Computed values

## amorphous mixed oxide of indium, gallium and zinc in the atomic proportions 3:2:1, O atom (bonded to 2 Ga and 1 Zn; 3.53 Å from the defect) at an O vacancy holding one H (charge -1; as H on metal; the missing O was bonded to 2 In, 1 Ga and 1 Zn; nearest metals Ga at 1.6 Å, In at 2.1 Å, In at 2.2 Å, Zn at 2.9 Å and Zn at 3.0 Å)
HSE06 on r2SCAN geometries results
remark: such values missed their lab check; a learned potential made the glass; it may ionize in a larger cell; metals trap two of the electrons, and in HSE06 such forms are almost never as stable as charge +1
oxygen-17 quadrupolar coupling C_Q: 5.60 MHz